{"formula": "TaRh", "sg": "Pmma", "xc": "WC", "density of states within about 0.4 eV of the Fermi energy [states/eV per atom]": 0.910}